DFT results

Within r²SCAN, the recoil ejection of HfF5 from the surface of reconstructed bare m-HfO₂ (001), with O swapped for 2 F at 8.5 nm⁻² (outward-normal kick to the whole HfF₅ group incl. shared ligands, 1 Hf-O, 1 Hf-F and 5 F-Hf bonds to the surface, Hf 1.57 Å below the highest atom, 1.06 nm² cell, 0 K) is found to have a mean Bader charge of the F bonded to it (before the kick) of -0.77 e, a mean Bader charge of the Hf bonded to it (before the kick) of 2.70 e and a mean Bader charge of the O bonded to it (before the kick) of -1.37 e.